Simulation summary

## sapphire (aluminum(III) oxide), substitutional tin impurity at the aluminum site, +1 charge state, 1 × 10²⁰ defects per cm³, excluding scattering by free carriers, isotropic average
r²SCAN + T-matrix and Boltzmann transport results
remark: this method missed its lab check on dopants that give free carriers
lattice thermal conductivity at 300 K with defect scattering from the mass difference only: 30.2 W/mK

## amorphous-phase HfF4, reaction Hf* + 4 F* + 3 C2H6(g) → Hf vacancy + HfF(C2H5)3(g) + 3 HF(g) at a top Hf atom (originally bonded to 6 F), surface unit cell of 1.39 nm²
rev-vdW-DF2//r²SCAN+rVV10 results
remark: r2SCAN+rVV10 missed its lab check on which materials etch; one site of one small amorphous model
overall reaction energy, normalized per atom removed: 9.51 eV

## Ge (Fd-3m), interstitial Li at the 90° Shockley partial, Burgers vector 1/6⟨112⟩, line along ⟨110⟩, glide plane (111), core structure: glide set, with the double-period reconstruction, one defect per 16.1 Å of line
dielectric-dependent r²SCAN hybrid on r²SCAN geometries results
remark: the same calculation in r2SCAN missed its lab check in Si; an electronic state is unsure
binding energy to the dislocation in charge state +1 (positive = attractive): 0.28 eV

## β-tantalum hemihydride, r2SCAN-optimized geometry with lattice parameters a < b < c
HSE06 results
⟨vF⟩: 7.53 ×10⁵ m/s

## W(110) (clean surface), reaction HfCl4 → HfCl3* + Cl* at a full inhibitor layer of 3-hexyne (bound by hexyne → C6H9* + ½ H2; 3.4 per nm²), supercell area 1.48 nm², p_gas = 10 Pa
transition-state theory on r²SCAN+rVV10 results
remark: not checked against measurements; the top may be a constrained point on the way into the layer; with estimated vibrations
Arrhenius activation energy referenced to the adsorbed state at 250 °C: 1.49 eV
log10 A (s⁻¹), reaction from the adsorbed state, 250 °C: 11.3
log10 of the rate constant from the adsorbed state in s⁻¹ at 250 °C: -3.1
log10(k_rev/s⁻¹) at 250 °C: 9.4
log₁₀ of the forward reaction rate per surface site (s⁻¹) at 250 °C, back reaction ignored: -11.9

## SiH2(NHtBu)2 adsorbed on amorphous Si3N4 with 4.3 NH2 and 4.3 NH per nm², 0.43 intact molecules per nm²
HSE06-D3//r²SCAN+rVV10 results
remark: not checked against measurements; one small patch, and a learned potential made the glass; the surface is metastable, as it has a lower form
electronic adsorption energy ΔE_ads, exothermic negative: -1.05 eV

## gaseous WHCl, name: chlorohydridotungsten
binary-encounter-Bethe (BEB) theory on Hartree-Fock orbitals with an ωB97M-V threshold results
remark: not checked against measurements; Hartree-Fock's electronic state may differ from DFT's
ionization rate constant Kiz for Maxwellian electrons at Te = 2 eV: 4.9e-16 m³/s
ionization rate constant Kiz for Maxwellian electrons at Te = 3 eV: 3.3e-15 m³/s
ionization rate constant Kiz for Maxwellian electrons at Te = 5 eV: 1.8e-14 m³/s
ionization rate constant Kiz for Maxwellian electrons at Te = 10 eV: 8e-14 m³/s

## Ti(C2H5)Br3(ads) → Ti(C2H4)Br3(ads) + H(ads) on Al-terminated Al3Ti(110)
harmonic transition-state theory on optB88-vdW//rev-vdW-DF2 results
remark: the same calculation in rev-vdW-DF2 missed its lab check on barriers
lg(k_fwd/s⁻¹) at 200 °C: -2.1
lg(k_fwd/s⁻¹) at 300 °C: 0.5
lg(k_fwd/s⁻¹) at 400 °C: 2.3
log10 of the reverse rate constant in s⁻¹ at 300 °C, per site at unit coverages: 3.0

## rocksalt-structured Zn0.67Mg0.33O with substitutional Ge (2.08% of cation sites) and charge-compensating cation vacancies (2.08% of cation sites), fully relaxed, single Zn30Mg16GeO48 SQS
PBEsol results
remark: not checked against measurements
cell length a: 4.246 angstrom

## gaseous ZnCl2(SMe2)⁻, doublet, anion of: dichloro(dimethyl sulfide)zinc
ωB97X-D3(BJ) results
distance from the Zn centre to the nearest ligand Cl atom: 2.317 angstrom
longest center-to-ligand Zn–Cl distance: 2.338 angstrom
Zn–S distance: 2.670 angstrom
Cl–Zn–Cl interatomic angle: 113 deg
smallest Cl–Zn–S bond angle: 90 deg
maximum bond angle θ(Cl-Zn-S): 93 deg

## amorphous InGaZnO4 with one O atom replaced by F, oxygen site, original nearest neighbors: Zn 1.96 Å, In 2.03 Å, In 2.08 Å
HISS results
remark: a learned potential made the glass; not checked against measurements; one site in one model
energy of reaction of ½F2 with the oxygen vacancy of charge 0 to give a filled site of charge +1 (Fermi level at the bottom of the conduction band, negative if energetically favourable): -3.64 eV
energy of reaction of ½F2 with the oxygen vacancy of charge +2 to give a filled site of charge +1 (Fermi level at the bottom of the conduction band, negative if energetically favourable): -4.42 eV

## NiAs-type IrSn
r²SCAN with spin–orbit coupling results
remark: not checked against measurements
SF, summed over both spins: 26.8 Å⁻²
⟨vF⟩: 8.48 ×10⁵ m/s
density of states at the Fermi level: 0.403 states/(eV atom)

## indium-doped GaN, hexagonal BN-like polymorph with planarity enforced, 33.3% cation-site doping, epitaxially strained to the (0001) plane of the wurtzite phase at -2% biaxial strain, single Ga32In16N48 SQS
r²SCAN+rVV10 results
mean Bader charge on Ga atoms: 1.62 e
mean Bader charge on In atoms: 1.61 e
mean Bader charge on N atoms: -1.62 e

## TS of the silylation Ta(CH3)3Cl2(g) + SiH4(g) → Ta(SiH3)(CH3)2Cl2(g) + CH4(g), on the singlet surface
ωB97X-D3(BJ) results
length of the breaking Ta–C bond: 2.38 angstrom
Ta-C Mayer bond order (breaking bond): 0.71
length of the breaking H–Si bond: 1.75 angstrom
H-Si Mayer bond order (breaking bond): 0.36
incipient Ta–Si bond distance: 2.65 angstrom
forming-bond Ta-Si Mayer BO: 0.66

## clean (0001) surface of Ru, reaction MoCl5 → MoCl4* + Cl* (dissociative adsorption), surface cell area 1.01 nm²
r²SCAN+rVV10 results
remark: this method missed its lab check on barriers; other bonds change too
activation energy for the back reaction: 0.65 eV

## first transition state in the aqueous cleavage of the Si-H bond of Si-H at a corner of a ten-atom cage cut from silicon and capped with H, as on a (111) face (a cluster model of silicon) by HF2⁻, 3 further explicit waters, etchant at 1 mol/L, associative path; at this point: Si-F forms and 2 H transfers
ωB97M-V/SMD//B3LYP-D4 results
Si-H Wiberg bond order (bond to the leaving group): 0.93
charge of the central Si in Knizia's intrinsic atomic orbital scheme: 0.26 e
IAO charge on the leaving H: -0.12 e
Wiberg bond index of the forming Si–F bond: 0.16

## ordered Hf0.5Zr0.5O2 (Pc, No. 7), hydrogen–vacancy defect pair (H_i–V_Zr), polar orthorhombic phase, Hf and Zr in alternate (001) planes, charge -1, C1 symmetry, atom: the defect's H, with 1 O as neighbours
r2SCAN results
H···O distance to the nearest acceptor that the O–H bond points toward: 2.08 angstrom
R(O···O) to the nearest acceptor faced by the O–H group: 2.87 angstrom
angle at H between the donor O and the nearest acceptor (O) that the O-H group faces: 137 deg

## ZrO2 with the monoclinic P21/c structure and dual cation substitution by Ga (6.25%) and Nb (6.25%), fully relaxed, single Zr28Ga2Nb2O64 SQS
r²SCAN+rVV10 results
monoclinic angle β: 98.9 deg
cell volume per cation: 34.68 Å³

## copper incorporated at one Al lattice site 2.3 Å beneath the Al-terminated (001) surface of CuAl2 (θ)
RPBE on rescaled rev-vdW-DF2 geometries results
remark: the same calculation in rev-vdW-DF2 missed its lab check on pure metals
E_f(Cu_Al) with respect to solid Cu and Al: 0.21 eV
segregation energy relative to the equivalent site 4.7 Å below the surface (negative if this site is favored): -0.04 eV

## reaction TiBr4(g) + 7/3 Al(CH3)2Cl(g) + 7/2 H2(g) → TiAl(s) + 4/3 AlBr3(g) + 14/3 CH4(g) + 7/3 HCl(g)
r²SCAN+rVV10//rev-vdW-DF2 results
remark: this method missed its lab check, putting depositions too far uphill
reaction energy from total electronic energies: -0.44 eV
ΔG at 200 °C with each gas at 1 bar: -0.48 eV
ΔG at 300 °C with each gas at 1 bar: -0.56 eV
ΔG at 400 °C with each gas at 1 bar: -0.63 eV

## reaction Ru(C6H6)(chd)* → Ru(C6H6)* + chd* on Ru/Si-terminated CsCl-type RuSi(110), chd: 1,3-cyclohexadiene
rev-vdW-DF2 results
remark: this method missed its lab check; only an estimate, as no saddle converged
forward barrier Ea,fwd, referenced to the adsorbed reactant: 3.03 eV
apparent activation barrier, referenced to the gas-phase reactant: 2.19 eV

## Cu2O(100) with 5.6 bridging OH/nm² (model of native copper oxide), reaction Hf(OiPr)4 → Hf(OiPr)3* + OiPr* (with further changes of bonds; Hf(OiPr)4 = tetraisopropoxohafnium), 1.43 nm² surface unit cell
r²SCAN+rVV10 results
remark: crowded by its periodic images
atoms-in-molecules (AIM) charge of the reacting Cu atom at the transition state: 0.60 e
atoms-in-molecules (AIM) charge of the reacting Hf atom at the transition state: 2.62 e

## ionizing collision of an electron with a free SiF2(OH) molecule producing SiF(OH) + F⁺ + 2e
r²SCAN-D4//ωB97X-D3(BJ) results
remark: not checked against measurements
Eth (thermochemical, 0 K): 22.32 eV

## the gas-phase ligand exchange AlCl3 + Si2H6 → AlHCl2 + SiH3SiH2Cl
PBE0-D3(BJ)//ωB97X-D3(BJ) results
remark: not checked against measurements; the saddle lies below the separated products
enthalpy of activation at 298 K (singlet pathway, from separated reactants): 49.3 kJ/mol

## amorphous In-Ga-Zn oxide (In:Ga:Zn = 5:1:3), O atom (bonded to 2 In and 2 Zn; 3.14 Å from the defect) at an O vacancy (charge +2; the missing O was bonded to 3 In and 1 Zn; nearest metals In at 2.3 Å, In at 2.7 Å, Zn at 2.7 Å, In at 2.8 Å and In at 3.4 Å)
r2SCAN results
remark: not checked against measurements; a learned potential made the glass; includes a lasting rearrangement of the glass; without the cell's charged background, about 0.2 eV higher per unit of positive charge; with the core hole its sign may differ
initial-state oxygen 1s core-electron binding energy minus its mean value in the film without defects: -0.06 eV
defect-induced initial-state shift in the O 1s binding energy of the same atom: 0.08 eV

## SiH(NMe2)3 adsorbed on Si(100)-(2×1), with one H on each dimer atom, 0.85 intact molecules per nm²
rev-vdW-DF2//r²SCAN+rVV10 results
remark: not checked against measurements
electronic adsorption energy ΔE_ads, exothermic negative: -0.54 eV

## CHC(CF2)O(ads) on Cu(111)
RPBE//rev-vdW-DF2 results
remark: the same calculation in rev-vdW-DF2 missed its lab check
E_f (vs. CH4(g), H2O(g), HF(g), H2(g)): 8.05 eV

## OH-terminated m-HfO2(-111) (terminal OH: 2.3 nm⁻², bridging OH: 2.3 nm⁻²), surface O atom (bonded to Hf, and to S of the adsorbate; accepting an H bond from O; 0.2 Å above the adsorbate-free surface's top heavy atom) beside reacted SOCl2 (split into ClOS (on Hf and O) and Cl (on Hf)), surface concentration Γ = 0.76 nm⁻²
r²SCAN on r²SCAN+rVV10 geometries results
remark: other products may be lower
Bader charge on O in the ground state: -1.32 e
Bader atomic charge q(O) in the core-hole final state, hole charge counted: -0.79 e

## amorphous phase of In-Ga-Zn-O with 1:1:2 cation stoichiometry, O atom (bonded to 2 In, 1 Ga and 1 Zn; 2.79 Å from the defect) at an O vacancy (charge 0; the missing O was bonded to 1 In, 1 Ga and 2 Zn; nearest metals Zn at 1.6 Å, In at 1.9 Å, Zn at 2.3 Å, Ga at 2.5 Å and Zn at 3.2 Å)
r2SCAN results
remark: such values missed their lab check; a learned potential made the glass; it may ionize in a larger cell; includes a lasting rearrangement of the glass
C_Q (e²qQ/h) of ¹⁷O: -4.17 MHz
quadrupolar asymmetry parameter ηQ: 0.61

## rs-Al0.75Sc0.25N with 2.08 cation% Zn and 2.08 cation% Si, fully relaxed, single Al34Sc12SiZnN48 SQS
PBEsol results
remark: the same calculation in r2SCAN+rVV10 missed its lab check
total energy difference with respect to the wurtzite phase: 95.3 meV per formula unit

## zinc-blende GaAs (F-43m), Ge migration by the interstitial mechanism, path: the lowest for long-range travel, charge +2
PBEsol results
migration barrier Em: 1.41 eV

## the gas-phase dissociative ionization e⁻ + Si(iPr)Cl2 → Si(iPr)Cl + Cl⁺ + 2 e⁻
CCSD(T)//ωB97X-D3(BJ) results
remark: not checked against measurements
Eth (thermochemical, 0 K): 16.26 eV